Computed values

HSE run on AgVP2Se6 in P1 finished: calculated monolayer band gap = 1.63 eV
HSE run on MnGeS4 in C2/m finished: calculated monolayer band gap = 1.05 eV